DFT results

| formula | space group | theory | hole mass (harmonic mean over directions) [m_e] |
|---|---|---|---|
| Al3 As2 B1 P2 | Pmm2, orthorhombic | PW91 | 0.287 |